DFT results

With HSE06, we obtain for near-interface oxygen vacancy in a-Al2O3/a-InGaZn4O7 (within non-crystalline InGaZn4O7, 1.0 Å from interface no. 1) (remark: one site in one model; a metastable level; the glass itself may hold the carrier; this method missed its lab check) a thermodynamic transition level ε(+1/0) relative to the valence band maximum of amorphous InGaZn4O7 of 1.88 eV.

Calculations on interstitial-type H defect near the boundary of non-crystalline HfO2 on non-crystalline InGaZn4O7 (1.1 Å from interface 1 in a-HfO2, bonded to 1 O for q = +1 and to 1 Hf + 1 Zn for q = -1) with r2SCAN (remark: one site in one model; one charge is only metastable; its depth differs with its charge; the same calculation in HSE06 missed its lab check) yield a thermodynamic transition level ε(+1/-1) relative to the valence band maximum of amorphous InGaZn4O7 of 2.33 eV.